Task: estimate the r²SCAN+rVV10//rev-vdW-DF2 result for the dissociation of adsorbed MoOCl4 into adsorbed MoOCl3 and Cl on O-precovered Mo(110) (10.7 O atoms per nm²) (1.12 nm² cell) (remark: the same calculation in rev-vdW-DF2 missed its lab check on clean surfaces' barriers; the layer rearranges into a higher form than its reference, and a lower one may exist; an adsorbed state may be short-lived; it may split as it lands; a ligand has nearly left the adsorbed molecule; the layer has a lower arrangement that the search missed; the barrier may be far too high, as the path may not begin at the reactant's lowest pose; a lower path, on which other bonds change too, may exist).
Answer: activation energy of the reverse reaction from the separately adsorbed products 2.23 eV